DFT results

We ran DFT-HSE06 on a F interstitial defect paired with a H interstitial defect (Fᵢ–Hᵢ) in monoclinic HfO₂ (net spin 1 μB at charge -1 and 0 μB at charge -2, in a metastable form at charge -1) (remark: one charge is never the lowest (negative U); the pair isn't bound at some charges; such energies were too low in their lab check) and found that its Eem^vert (e⁻ capture, initial q = -1) is 0.84 eV and its Franck-Condon photoionization energy for electron release from charge -2 is 4.57 eV. We ran DFT-r2SCAN on S on Si's site next to Sn on Si's site in diamond cubic Si [Fd-3m] (net spin 0 μB at charge +2 and 1 μB at charge +1) (remark: such energies were too low in their lab check) and found that its Eem^vert (e⁻ capture, initial q = +2) is 0.45 eV, its Franck-Condon photoionization energy for electron release from charge +1 is 0.51 eV, its vertical emission energy for radiative hole capture at charge state +1 is 0.26 eV and its vertical photoionization energy for hole emission from charge state +2 is 0.32 eV. We ran HISS on a nitrogen–silicon divacancy (V_N–V_Si) in β-N₄Si₃ (on the N site with 3 Si neighbours at a mean 1.73 Å, net spin 1 μB at charge 0 and 0 μB at charge -1, in a metastable form at charge -1) (remark: such values missed their lab check) and found that its Eem^vert (e⁻ capture, initial q = 0) is 3.38 eV, its Franck-Condon photoionization energy for electron release from charge -1 is 5.38 eV, its vertical emission energy for radiative hole capture at charge state -1 is 1.24 eV and its vertical photoionization energy for hole emission from charge state 0 is 3.25 eV. When a Co interstitial defect (Coᵢ) in 4H-CSi (net spin 2 μB at charge +1 and 1 μB at charge 0, in a metastable form at charge +1) is calculated with DFT-r2SCAN (remark: one charge is never the lowest (negative U); such energies were too low in their lab check), the Eem^vert (e⁻ capture, initial q = +1) is 1.21 eV, the Franck-Condon photoionization energy for electron release from charge 0 is 2.06 eV, the vertical emission energy for radiative hole capture at charge state 0 is 0.55 eV and the vertical photoionization energy for hole emission from charge state +1 is 1.39 eV.